| Crystal | Space group | System | Theory | Result |
|---|---|---|---|---|
| Ba$_2$CuO$_3$ | Immm | - | r²SCAN-L | density of states within about 0.4 eV of the Fermi energy 0.132 states/eV per atom |
| Cr$_2$MoRu | R-3m | - | r2SCAN | density of states within about 0.4 eV of the Fermi energy 1.419 states/eV per atom; frequency of the highest optical mode at Γ in the computed cell 239.1 cm⁻¹ |
| WGeO$_4$ | I4$_1$md | - | LDA | density of states within about 0.4 eV of the Fermi energy 0.424 states/eV per atom |
| Mg$_9$InSn$_2$ | P4/mmm | at the lattice parameters of Mg$_9$InGa$_2$ | PBEsol | density of states within about 0.4 eV of the Fermi energy 0.371 states/eV per atom |
| Sr3CaRu4P4 | I4mm | - | r2SCAN | density of states within about 0.4 eV of the Fermi energy 0.508 states/eV per atom; frequency of the highest optical mode at Γ in the computed cell 389.8 cm⁻¹ |
| MoN | Pnma | - | LDA (VWN) | density of states within about 0.4 eV of the Fermi energy 0.407 states/eV per atom |
| Au8MnCu3 | C2/m | - | HISS | density of states within about 0.4 eV of the Fermi energy 0.235 states/eV per atom; spin polarisation in the vicinity of the Fermi level -3.57 %; max. atomic spin moment m$_s$ 4.598 Bohr magnetons |
| V$_2$Pd$_8$NiRu | C2/m | +0.8% [010] uniaxial strain | r2SCAN | density of states within about 0.4 eV of the Fermi energy 1.056 states/eV per atom; elastic strain energy 0.485 meV atom⁻¹; longitudinal stress in uniaxial tension (+) or compression (−) 1.407 GPa |
| Ti$_3$ZnC$_2$ MAX phase | - | - | r2SCAN | density of states within about 0.4 eV of the Fermi energy 0.445 states/eV per atom |
| SrAuZnSi$_2$ | F222 | - | PBEsol | density of states within about 0.4 eV of the Fermi energy 0.232 states/eV per atom |
| V2Al5Zn | Cmmm | - | BLYP | density of states within about 0.4 eV of the Fermi energy 0.482 states/eV per atom |
| WAl | Fd-3m | - | optB88-vdW | density of states within about 0.4 eV of the Fermi energy 0.346 states/eV per atom |